Calculated properties

## Cl-covered W(110) (7.1 Cl nm⁻², added to the bare surface), one impact of a neutral 25 eV Ar atom, impinging normally, impact parameters 1.48 Å (Cl, 1.9 Å above the top) and 0.57 Å (W, at the top), slab 0 K, depth below the host's uppermost atom, negative if above
r2SCAN molecular dynamics results
remark: one trajectory, not a mean
instantaneous penetration depth of the projectile at 1.2 fs: -5.26 angstrom
instantaneous penetration depth of the projectile at 7.1 fs: -4.61 angstrom
instantaneous penetration depth of the projectile at 13 fs: -3.96 angstrom
instantaneous penetration depth of the projectile at 19.2 fs: -3.32 angstrom
instantaneous penetration depth of the projectile at 26 fs: -2.68 angstrom
instantaneous penetration depth of the projectile at 34.1 fs: -2.08 angstrom

## bare wurtzite ZnO(10-10), O atom (bonded to Mo, and to Zn of the surface) of intact adsorbed MoO2Cl2, coverage 0.75 per nm²
r2SCAN ΔSCF on r2SCAN+rVV10 geometries results
remark: its lab check passed, but had no case like this; partly dissociated, with a bond stretched by over 18%; at best metastable, as a reacted form is lower; less sure, as electrons probably drifted into a level that the hole pulls down
O 1s binding energy (referenced to the vacuum level of the adsorbate-free surface, calibrated to one measured line): 536.38 eV
ΔBE(O 1s) vs. the substrate peak: 0.91 eV
O 1s final-state shift vs. the substrate line: -0.10 eV